crystal & space group & method & result \\
\hline
Cs2NbTe3 & Cmcm & r2SCAN+rVV10 & average electron effective mass 2.60 m₀ \\
YGa2Sb & P4/mmm & r²SCAN & first-neighbor distance r(Ga–Sb) 3.12 Å; first-neighbor distance r(Y–Ga) 3.12 Å \\
tetragonal Ti$_2$SiAs$_3$ & P$\bar{4}$m2, no. 115 & r²SCAN & occupied As 4p band centre relative to E$_F$ -3.63 eV \\
rhombohedral BaZn(SeO$_4$)$_2$ & R$\bar{3}$, no. 148 & r²SCAN & average electron effective mass 0.52 m₀ \\